| formula | symmetry | case | functional | remark | highest optical phonon frequency at Γ [cm^-1] |
|---|---|---|---|---|---|
| CBr$_3$F (fluorotribromomethane) | Pnma, No. 62 | at 6 GPa | rVV10 | without LO-TO splitting | 965 |
| Ga2Al4P5As | Cm | - | PET-OMAD-S+D3(BJ) (machine-learned potential) | without LO-TO splitting | 451 |
| C10H10F6IN2P | C2/m | - | rVV10 | without LO-TO splitting | 3164 |
| W2PtAl3 | R-3m | - | HSE | without LO-TO splitting | 592 |
| Li$_2$MgCl$_2$Br$_2$ | Cmmm, No. 65 | - | GGA-PBEsol | without LO-TO splitting | 370 |
| PtPd$_2$Cu | P4/mmm, No. 123 | - | DFT-LDA | without LO-TO splitting | 249 |
| Nb$_2$MoNi | Fm$\bar{3}$m, No. 225 | - | SOGGA11 | without LO-TO splitting | 197 |
| Ni$_7$Ge | P$\bar{6}$m2, No. 187 | - | SevenNet-l3i5 (machine-learned potential) | without LO-TO splitting | 289 |